GaNi$_{2}$ (P6$_{3}$/mmc), r2SCAN-relaxed structure by hybrid DFT (HSE06) (remark: the lattice has imaginary phonons at 295 K in one or more functionals) → Sharvin conductance per unit area through the (0001) plane 0.444 ×10¹⁵ S/m², Sharvin conductance per unit area through the (10-10) plane 0.743 ×10¹⁵ S/m², Sharvin conductance per unit area through the (11-20) plane 0.717 ×10¹⁵ S/m², Sharvin conductance per unit area through the (10-11) plane 0.642 ×10¹⁵ S/m²
RuNbP (Pnma), r²SCAN meta-GGA geometry, axes labelled c, a, b from longest to shortest by r²SCAN with spin–orbit coupling → Sharvin conductance per unit area through the (111) plane 0.195 ×10¹⁵ S/m²
Al2NiSc (Cmcm) by DFT (r2SCAN) (remark: not checked against measurements) → Sharvin conductance per unit area through the (001) plane 0.349 ×10¹⁵ S/m², Sharvin conductance per unit area through the (100) plane 0.551 ×10¹⁵ S/m², Sharvin conductance per unit area through the (010) plane 0.414 ×10¹⁵ S/m², Sharvin conductance per unit area through the (110) plane 0.558 ×10¹⁵ S/m², Sharvin conductance per unit area through the (101) plane 0.505 ×10¹⁵ S/m², Sharvin conductance per unit area through the (011) plane 0.406 ×10¹⁵ S/m²
C40 TaSi$_{2}$, r2SCAN-relaxed structure by LAK → Sharvin conductance per unit area through the (0001) plane 0.340 ×10¹⁵ S/m², Sharvin conductance per unit area through the (10-10) plane 0.366 ×10¹⁵ S/m², Sharvin conductance per unit area through the (11-20) plane 0.385 ×10¹⁵ S/m², Sharvin conductance per unit area through the (10-11) plane 0.391 ×10¹⁵ S/m²